Compound, Space group, System, Theory, Remark, Result
CH₇N₇O₄, "Pc, monoclinic", "(001) biaxial strain, ε = -0.75%", HSE06+D3, -, theoretical band gap 3.78 eV
TiZnO₃, "Pnma, orthorhombic", -, r2SCAN, -, volume 9.9 Å³ per atom
AuScBa₂O₆, "Fm3̄m, cubic", -, MS-PBEl, doubtful: it includes the strain energy of another functional's geometry, formation energy -2.08 eV per atom
α-PbO, -, -, HISS, -, electron effective mass 0.33 electron masses
BiCsF₄, "C2, monoclinic", -, SCAN+rVV10, doubtful, hole mass (harmonic mean over directions) 2.422 m_e
TaTi2Se6, C2/m, -1.2% biaxial strain in the (001) plane, BEEF-vdW, -, "density of states within about 0.2 eV of the Fermi level 0.469 states/eV per atom; energy relative to the unstrained cell 1.312 meV/atom; mean in-plane stress, positive in tension -0.642 GPa"
VAg₃Se₄, "Imm2, orthorhombic", -, PBEsol, -, lattice constant a 7.579 Å; lattice constant b 8.745 Å; lattice constant c 11.73 Å; density 5.897 g/cm³; mean distance to the nearest neighbour 2.447 Å
Zr₆SiSb₂, "P6̄2m, hexagonal", -, LDA, doubtful: it includes the strain energy of another functional's geometry, formation energy -0.77 eV per atom
C54 TiGe₂, -, uniaxial [010] strain of +1.5%, r2SCAN, -, longest distance from Ge to its first shell of neighbours 2.956 Å; mean transverse strain -0.120 %
GaInCu₂Se₄, "I4̄, tetragonal", -, LDA, -, theoretical band gap 1.09 eV
Bi4As2S3, P-3m1, -, rVV10, -, volume 27.5 Å³ per atom
IrI₃, "R3̄, rhombohedral", -, rVV10, -, formation energy -0.51 eV per atom